We ran r²SCAN molecular dynamics on the recoil ejection of Al from the surface of surface obtained by adding 4.8 O atoms per nm² to bare Al(111) (kick along the outward normal to the Al atom, which has 8 Al-Al and 2 Al-O bonds to the surface and lies 0.70 Å below the highest atom, 0.83 nm² cell at 0 K) (remark: not checked against measurements) and found that its outward kinetic energy of escaped aluminum (estimated, 6.754 eV recoil) is 0.12 eV and its outward kinetic energy of escaped aluminum (estimated, 9.012 eV recoil) is 2.58 eV.